Simulation summary

* BaTm$_{2}$NiO$_{5}$ (Pnma): r2SCAN+U Curie-Weiss temperature Θ$_{CW}$ (4f moments not included) -7.2 K
* NdMnSbO (P4/nmm): DFT (r2SCAN) Curie-Weiss temperature Θ$_{CW}$ (4f moments not included) -2260 K
* Nd$_{2}$CoPtO$_{6}$ (P2$_{1}$/c): r2SCAN+U (remark: Some of its fitted couplings may be false, so none of these values can be relied on) Curie-Weiss temperature Θ$_{CW}$ (4f moments not included) 2.1 K
* TbCu(SO4)(OH)3 (Pnma, no. 62): r2SCAN+U Curie-Weiss temperature Θ$_{CW}$ (4f moments not included) 12 K
* Ba$_{2}$NdRuO$_{6}$ (C2/m): DFT (r2SCAN) Curie-Weiss temperature Θ$_{CW}$ (4f moments not included) -218 K
* Pr$_{3}$Mn$_{2}$Sb$_{3}$O$_{14}$ (R$\bar{3}$m): r2SCAN+U Curie-Weiss temperature Θ$_{CW}$ (4f moments not included) -7.5 K
* thulium orthoferrite (P6$_{3}$cm): DFT (r2SCAN) Curie-Weiss temperature Θ$_{CW}$ (4f moments not included) -990 K